{"compound": "W₂Ta₅C₇", "space_group": "R3̄m", "method": "rev-vdW-DF2", "computed bandgap energy [eV]": 0.0}